Computed values

amorphous-phase HfO$_2$, θ(F) = 6.7 nm⁻², ligand transfer F* + Hacac → acac* + HF, which hands acac to a top Hf atom (originally bonded to 5 F and 1 O), 1.19 nm² cell | HSE06-D3(BJ)//r²SCAN+rVV10 (remark: r2SCAN+rVV10 missed its lab check on barriers; a higher saddle may lie on the way; one patch of a glass that a learned potential made; the barrier may be largely the molecule's release from another site; the product has a lower form; the saddle may be that of another motion; the surface is metastable, as it has a lower form) | overall barrier including desorption (largest rise from any state to a later one) 1.84 eV
aqueous binding of C$_3$H$_2$O$_4$²⁻ to [Pd(H$_2$O)$_4$]²⁺ yielding [Pd(C$_3$H$_2$O$_4$)(H$_2$O)$_2$] + 2 H$_2$O, ligand, in any protonation state: malonate | PBE0-D3(BJ)/SMD//B3LYP-D4 with no outer waters (remark: the same calculation in ωB97M-V/SMD missed its lab check; the method's mean absolute error on like measurements is 8.8 log units) | log₁₀ K$_{bind}$ (25 °C) 26.8
gaseous LiH, name: lithium hydride | CCSD(T)//ωB97X-D3(BJ) (remark: not checked against measurements; more diffuse functions might bind the anion more) | E(neutral) − E(anion) at the anion's equilibrium geometry 0.33 eV
B$_4$C (boron carbide) (Cm), Cr interstitial | DD-RSH-CAM (remark: a lower state may be missing; less sure for a partly filled d or f shell; a charge may not be stable; this method missed its lab check) | (3+/2+) defect level above the top of the valence band 0.02 eV | (3+/2+) defect level below the bottom of the conduction band 4.00 eV | (-/2-) defect level above the top of the valence band 3.84 eV | (-/2-) defect level below the bottom of the conduction band 0.17 eV | (2-/3-) defect level above the top of the valence band 3.93 eV | (2-/3-) defect level below the bottom of the conduction band 0.09 eV
interstitial H near the interface of amorphous HfO2 on amorphous InGaZnO4, 1.7 Å into the amorphous HfO2 from interface 1, bonded to 1 O at charge +1, bonded to 1 O at charge -1 | HSE06 hybrid DFT (remark: one site in one model) | net spin moment, q = +1 0.00 μB | nearest-neighbor distance of the H atom, to O, charge state +1 0.994 angstrom | partial charge of the hydrogen atom from intrinsic atomic orbitals, charge state +1 0.38 e
the gas-phase reaction Zn(C2H5)(hfac) → Zn(C2H5) + hfac, hfac: hexafluoroacetylacetonate | CCSD(T)//PBE0-D3(BJ) (remark: not checked against measurements) | molar enthalpy of reaction at 298 K 445.1 kJ mol⁻¹
Si-terminated fluorite CoSi2(100) with one adsorbed Cl atom per cell, 113 Å² surface cell | r²SCAN + Boltzmann transport (remark: this method missed its lab check on pure metals; the bare face reconstructs in this cell) | degree of diffuse electron scattering, 1 - p (0 when purely specular) 0.665 | (ρ − ρ$_{bulk}$)·d per surface of a thick film 10.90 μΩ cm nm | diffuse-scattering cross-section of a single defect 3.8 Å² | ρt (defective) − ρt (clean), scaled to an areal defect density of 1 nm⁻² 0.62 μΩ cm nm
BPSG with an atomic ratio B:P:Si = 3:2:14 (modeled as Si$_{28}$B$_6$P$_4$O$_{75}$), reaction P=O + NH3 → P(NH2)-OH of one molecule with one P=O bond, at one 1.45 Å bond picked for a low transition state, with the attacked P bonded to O at 1.45, O at 1.56, O at 1.57 and O at 1.58 Å, and the double bond's O to P at 1.45 Å, the 2nd of 2 such | rev-vdW-DF2 on r²SCAN+rVV10 geometries (remark: not checked against measurements; the glass is a bond-switching model) | E(pre-reaction complex) − E(empty glass) − E(free molecule) -0.33 eV